Calculated properties

With LDA, we obtain for a neutral gallium-site vacancy (V_Ga) in ordered In0.25Ga0.5Al0.25As (space group Amm2) (64-atom cell, from the pure elements) (remark: doubtful: it includes the strain energy of another functional's geometry) a formation enthalpy of 3.34 eV.

With GGA-PBEsol, we obtain for a neutral manganese-site vacancy (V_Mn) (site 1 of 2) in Mn2CrGeS6 (space group R3) (30-atom cell, from the pure elements) a formation enthalpy of 1.38 eV.

With r²SCAN+SOC, we obtain for a neutral copper-site vacancy (V_Cu) (next to 4 Au and 8 Cu) in AuCu4 (space group Immm) (35-atom cell, Cu-rich) (remark: doubtful: it includes the strain energy of another functional's geometry) a formation enthalpy of 0.80 eV.

With r²SCAN+D3(BJ), we obtain for a neutral Se-on-S antisite (site 1 of 4) in WMo3S4Se2Te2 (space group P3m1) (36-atom cell, from the pure elements) a formation enthalpy of 0.43 eV.